AgCuAl2Te4 (I-4) / r2SCAN and r2SCAN+rVV10 / refractive indices for light polarised (across c) 2.863 / refractive indices for light polarised (along c) 2.848
Mg2O3Zn (#9) / DFT-r2SCAN / refractive indices for light polarised (at θ = 67° from z and φ = 0° from x) 1.790 / refractive indices for light polarised (along b) 1.790 / refractive indices for light polarised (at θ = 23° from z and φ = 180° from x) 1.798
ordered Ba0.5Sr0.5NiO3 (#187) / r2SCAN and r2SCAN+U / refractive indices for light polarised (across c) 2.110 / refractive indices for light polarised (along c) 2.820
CaHfO8V2 (#119) / DFT-r2SCAN / refractive indices for light polarised (across c) 2.003 / refractive indices for light polarised (along c) 2.212
Ba2Bi2Sr (#36) / r2SCAN and r2SCAN+rVV10 / refractive indices for light polarised (along a) 2.951 / refractive indices for light polarised (along b) 2.921 / refractive indices for light polarised (along c) 2.941
WOF4 (tungsten oxytetrafluoride) (#79) / r2SCAN and r2SCAN+rVV10 / refractive indices for light polarised (across c) 1.567 / refractive indices for light polarised (along c) 1.763
Ca3Ga3TaSi2O14 (P321) / DFT-r2SCAN / refractive indices for light polarised (across c) 1.787 / refractive indices for light polarised (along c) 1.855
AgB3BaS6 (#9) / DFT-r2SCAN / refractive indices for light polarised (at θ = 15° from z and φ = 180° from x) 1.844 / refractive indices for light polarised (along b) 2.255 / refractive indices for light polarised (at θ = 75° from z and φ = 0° from x) 2.274